First-principles data

compound & space group & case & method & remark & result \\
\hline
KBa$_{3}$Zn$_{3}$Al$_{2}$Si$_{18}$ & P23 & - & r²SCAN & - & bulk elastic modulus 71 GPa \\
Co$_{3}$Pt & P2/m & - & r²SCAN & - & total magnetic moment per atom 1.56 μ_B/atom \\
ScMg2 & P-3m1 & - & r²SCAN & - & crystal density 2.19 g/cm^3; decomposition energy ΔE$_{d}$ (compound minus competing phases) 38 meV/atom; cohesive energy per atom 2.48 eV/atom; total DOS at the Fermi energy 0.69 per eV per atom \\
(NH$_{4}$)$_{3}$KSn$_{4}$F$_{12}$ & P1 & - & HSEsol & - & total magnetic moment per atom 0.00 μ_B/atom \\
Mg$_{7}$Cu$_{8}$CdP$_{8}$ & P-4m2 & - & HSE & - & theoretical band-gap energy (incl. SOC) 1.23 eV \\
Hg$_{2}$GeTe$_{4}$ & I-4 & - & r2SCAN+rVV10 & - & bulk elastic modulus 33 GPa \\
Na$_{3}$Dy$_{4}$Cu$_{24}$ZnO$_{32}$ & I23 & - & r2SCAN+U & - & heat of formation -1.36 eV/atom \\
MnFeGa$_{2}$ & P4/mmm & - & r²SCAN & - & shear modulus 65 GPa; Young's modulus (Y) 165 GPa \\
Pt8Ge & P-31m & - & r²SCAN & - & heat of formation -0.07 eV/atom \\
calcium peroxide (CaO$_{2}$) & I4/mcm & (112) slab & r2SCAN+rVV10 & - & surface energy per unit area 0.99 J/m^2 \\
OsIr2 & Cmcm & (100) surface & r2SCAN+rVV10 & - & surface energy per unit area 3.74 J/m^2 \\
ZnSc$_{11}$N$_{12}$ & Cmmm & (101) slab & GGA-PBEsol & - & surface energy per unit area 1.58 J/m^2 \\
CdF$_{2}$·H$_{2}$O & P2$_{1}$ & - & r2SCAN+rVV10 & - & total magnetic moment per atom 0.00 μ_B/atom \\
YAsS & Pnma & - & r²SCAN & - & heat of formation -1.80 eV/atom \\
KCu$_{2}$PaSe$_{4}$ & Cm & - & r²SCAN & - & heat of formation -1.13 eV/atom \\
PbAu$_{2}$O$_{4}$ & I4$_{1}$/a & (101) slab & r²SCAN & may be polar & surface energy per unit area 1.17 J/m^2 \\
Sc$_{2}$TeSe$_{2}$ & C2 & - & r2SCAN+rVV10 & - & crystal density 4.86 g/cm^3; decomposition energy ΔE$_{d}$ (compound minus competing phases) 18 meV/atom; cohesive energy per atom 5.05 eV/atom \\
Ba2SrBi6Ta6O27 & Immm & - & r²SCAN & no self-trapped carrier was found & self-trapping energy of the electron polaron 0.00 eV; small electron polaron binding energy on a metal or metalloid site 0.00 eV \\
Zn2CoTa2O8 & C2/c & - & r2SCAN+U & - & heat of formation -2.46 eV/atom \\
Ti$_{4}$Tc$_{4}$Si$_{7}$ & I4/mmm & - & r²SCAN & - & crystal density 5.93 g/cm^3; decomposition energy ΔE$_{d}$ (compound minus competing phases) 183 meV/atom; cohesive energy per atom 5.68 eV/atom; total DOS at the Fermi energy 0.53 per eV per atom \\
Nb$_{4}$WSi$_{3}$ & I4/mcm & - & r²SCAN & - & bulk elastic modulus 220 GPa \\
Ti5ZnSb3 & P63/mcm & - & GGA-PBEsol & - & total magnetic moment per atom 0.00 μ_B/atom \\
Zr$_{4}$P$_{2}$Te$_{3}$ & P-3m1 & - & r2SCAN+rVV10 & - & exfoliation energy (E$_{exf}$) 23.1 meV/Å²; exfoliation energy excluding the vdW contribution 4.8 meV/Å² \\
LaLuS$_{3}$ & Pnma & - & r²SCAN & - & heat of formation -2.42 eV/atom \\